We ran GGA-PBE on the (001) face of face-centered cubic zinc (3.8 Å film) (remark: doubtful: the k-mesh, or the interpolation on it, may be too coarse) and found that its electronic DOS in a window of about ±0.2 eV centered on the Fermi energy is 0.518 states/eV per atom.
When Te3SeO12 (P-1) is calculated with PBE+D3(BJ) (remark: doubtful: it includes the strain energy of another functional's geometry), the mixing enthalpy with respect to Pnma TeO3 and Pnma SeO3 is 11.13 meV/atom.
We ran DFT-LDA on a (010) film of CoFe (about 10 Å thick ({110} on the underlying cubic axes)) and found that its net spin moment is 2.18 μB/atom.
We ran DFT-LDA on a Ge substitutional on Bi (GeBi) in rhombohedral perovskite BiAlO3 (1 in 8) (remark: doubtful: it includes the strain energy of another functional's geometry) and found that its substitutional energy is 0.85 eV.
We ran PET-MAD-S 1.6+D3(BJ) (machine-learned potential) on a sheet of HfZrS2Se2 (P2/m) (2 layers) and found that its energy of cleavage is 0.36 J m-2.
When a neutral P-on-As antisite (PAs) (site 2 of 3) in a sheet of ordered SiAs0.5P0.5 (36-atom cell, from the pure elements) is calculated with PET-OMat-S (machine-learned potential), the E_f is -0.21 eV.
When the (10-10) face of ZrReSi (P-62m) (12.0 Å film) is calculated with GGA-PBEsol, the surface energy γ is 3.01 J m-2.
We ran GGA-PBE on a nanosheet of HfZrSe2Te2 (Pm) (1 layer) (remark: doubtful: it includes the strain energy of another functional's geometry) and found that its formation energy from the elements is -1.19 eV atom⁻¹.
When the (11-20) face of O3-NaScO2 (9.4 Å film) is calculated with GGA-PBEsol, the EA is 1.46 eV.
We ran rSCAN on a neutral Sn monovacancy (VSn) in ordered Sn0.125Ge0.125Si0.75 (R3m) (32-atom cell) (remark: doubtful: the moment doesn't fit the electron count, so bands are partly filled on this k-mesh) and found that its net magnetic moment of the simulation cell (spin only) is 1.393 μB and its maximum site-projected spin moment is 0.155 μB.
When a neutral Zn-on-Cd antisite (site 1 of 4) in Cd2ZnSeSTe (Pmm2) (24-atom cell, from the pure elements) is calculated with PET-OMat-S (machine-learned potential), the E_f is -0.10 eV.
When the (100) face of GaAl5 (C2/m) (6.0 Å film) is calculated with GGA-PBEsol (remark: doubtful: the k-mesh, or the interpolation on it, may be too coarse), the electronic DOS in a window of about ±0.2 eV centered on the Fermi energy is 0.417 states/eV per atom.